First-principles data

At the GGA-PBEsol level, rhombohedral MgHg3SeTe3 (R3m) (remark: without LO-TO splitting) shows a top optical phonon of 236 cm⁻¹.

According to LDA, tetragonal Zr4TaN4 (I4/m) (remark: doubtful: it includes the strain energy of another functional's geometry) has an energy of formation of -1.9 eV per atom.

At the r²SCAN level, Mg2Ga (P-62c) shows a lattice constant a of 7.645 Å, a lattice constant c of 6.981 Å, a density of 3.337 g/cm³, a mean distance to the nearest neighbour of 2.813 Å and a shortest distance from Ga to another atom of 2.728 Å. Experimentally, Mg2Ga (P-62c) has a = 7.794, c = 6.893 Å (hexagonal) and a density of 3.25 g/cm³ (single crystal, X-ray density).

According to GGA-PBEsol, tetragonal FePt3Ni12 (P4/mmm) has an energy of formation of -0.1 eV per atom.

At the PET-MAD-S 1.6+D3(BJ) (machine-learned potential) level, monoclinic InSe (C2/m) (-0.5% biaxial strain in the (100) plane) (remark: doubtful: it relaxed to a cell whose proportions differ from the given one's by over 8%) shows an energy relative to the unstrained cell of 0.289 meV/atom and a mean in-plane stress, positive in tension of -0.310 GPa.

According to GGA-PBEsol, tetragonal MgPt2Al (P4/mmm) (-0.5% uniaxial strain along [001]) has a volume of 15 Å³ per atom.

At the PBE0 level, triclinic BaSi7P10 (P1) shows a calculated smallest direct gap of 2.148 eV.

At the TASK level, monoclinic Hf4PdPtNi2Si4 (Pm) shows a mean electron mass of 0.81 electron masses.